Compound & Symmetry & Case & Functional & Result \\
\hline
C$_2$Sc$_2$Ta & C2/c, monoclinic & (001) in-plane biaxial strain of -1% & DFT (r2SCAN) & density of states N(E) averaged over approximately E$_F$ ± 0.2 eV 0.345 states/eV per atom; energy relative to the unstrained structure 3.112 meV atom⁻¹; mean in-plane stress (negative in compression) -3.509 GPa \\
Ni2Ir4GaAl & P4/mmm & - & r²SCAN+rVV10 & density of states N(E) averaged over approximately E$_F$ ± 0.2 eV 0.696 states/eV per atom; spin polarization around the Fermi energy -61.12 %; maximum local spin moment 1.105 μB \\